[r2SCAN+rVV10] dysprosium-doped wurtzite GaN (4.17% of cation sites), stress-free, Ga₄₆Dy₂N₄₈ SQS supercell, one configuration (remark: this method missed its lab check): ε∞,⊥ = 5.50, out-of-plane optical dielectric constant (parallel to c) = 5.65
[r2SCAN] nickel monoaluminide (NiAl) (space group No. 221), cleavage fracture on (111) planes (remark: this method missed its lab check; leaves out plastic flow and lattice trapping): mode I critical stress intensity factor from the Griffith criterion, minimized over crack-front directions = 1.02 MPa m^0.5, maximum Griffith mode-I fracture toughness over crack-front directions = 1.05 MPa m^0.5
[LDA] perovskite polymorph of BaTiO₃, (001) film clamped to the lattice of SrMoO3, space group Cm, pseudocubic axes a ≤ b, single domain at 0 K and fixed strain (remark: the same calculation in r2SCAN+rVV10 missed its lab check; the cell is polar, so this may be a frozen ferroelectric's response): mean static relative permittivity = 321, out-of-plane static dielectric constant = 43.4, static dielectric constant along a = 459, b-axis static k value = 459, static dielectric constant along c = 43.4
[r2SCAN+rVV10] B1-phase ZnO with Cd occupying 33.3% of cation sites, stress-free, Zn₃₂Cd₁₆O₄₈ SQS supercell, one configuration: Zn effective coordination number = 5.7, average first-shell bond length of Zn = 2.142 Å, Cd effective coordination number = 5.9, average first-shell bond length of Cd = 2.290 Å, O effective coordination number = 5.6, average first-shell bond length of O = 2.181 Å